r2SCAN run on GeMg2O4 (space group Fd-3m) finished: r2SCAN E_g w/o SOC = 4.12 eV [observed: GeMg2O4 (spinel, Fd-3m): optical gap = 5.1 eV (film, spectroscopic ellipsometry)]
r2SCAN run on Y2InSn (space group P21/m) finished: spectral reflectance R(λ) at 450 nm = 42 %, spectral reflectance R(λ) at 550 nm = 42 %, spectral reflectance R(λ) at 633 nm = 42 %, spectral reflectance R(λ) at 650 nm = 41 %
r2SCAN run on Pd6Cu2Sb (space group C2/m) finished: Pd 4d PDOS at E_F (states/eV/Pd atom) = 0.40, Cu 3d PDOS at E_F (states/eV/Cu atom) = 0.14, Sb 5s PDOS at E_F (states/eV/Sb atom) = 0.11, Sb 5p PDOS at E_F (states/eV/Sb atom) = 0.41
r2SCAN run on V12Cr (space group R-3m) finished: V 3d PDOS at E_F (states/eV/V atom) = 0.62, Cr 3d PDOS at E_F (states/eV/Cr atom) = 0.32